Calculated properties

Q: What does r2SCAN+rVV10 give for Rb4HgBi2 (space group R-3m, #166)?
A: The one-dimensional rms displacement of Rb atoms at 298 K is 0.210 angstrom, the one-dimensional rms displacement of Hg atoms at 298 K is 0.185 angstrom and the one-dimensional rms displacement of Bi atoms at 298 K is 0.188 angstrom.

Task: estimate the r2SCAN+U result for La2NiMnO6 (space group P21/c).
Answer: one-dimensional rms displacement of La atoms at 298 K 0.071 angstrom, one-dimensional rms displacement of Ni atoms at 298 K 0.060 angstrom, one-dimensional rms displacement of Mn atoms at 298 K 0.054 angstrom and one-dimensional rms displacement of O atoms at 298 K 0.083 angstrom